r2SCAN gives Ni16Be8Si8H (space group I4mm) (ISPIN = 1) a heat of formation of -0.5 eV atom⁻¹.

r2SCAN+rVV10 gives Ru2GaAs (space group P2_1) a heat of formation of -0.3 eV atom⁻¹.

r2SCAN gives KNbO2 (space group R3m) a heat of formation of -2.3 eV atom⁻¹.

r2SCAN predicts that Hf10TaNbSi20As4 (space group P-1) has a heat of formation of -0.6 eV atom⁻¹.

r2SCAN predicts that Nb14CrB30 (space group P6/mmm) has a heat of formation of -0.7 eV atom⁻¹.

r2SCAN gives Fe2GaB (space group P-6m2) a heat of formation of 0.0 eV atom⁻¹.

r2SCAN predicts that Nb4WSi3 (space group I4/mcm) has a heat of formation of -0.6 eV atom⁻¹.

PBEsol gives Li3TiTaSi2O10 (space group Cmme) a heat of formation of -2.8 eV atom⁻¹.

HSEsol gives Mg2Zn9GaSe12 (space group Pm) a heat of formation of -0.9 eV atom⁻¹.

PBEsol gives wurtzite-derived orthorhombic zinc tin nitride (space group Pna2_1) a heat of formation of -0.1 eV atom⁻¹.

r2SCAN gives tau-manganese aluminum (space group P4/mmm) a heat of formation of -0.3 eV atom⁻¹. Experimentally, MnAl (phase not stated) has a formation enthalpy of -43.4 kJ/mol.

r2SCAN+rVV10 gives TlTmHfSe4 (space group P-1) a heat of formation of -1.5 eV atom⁻¹.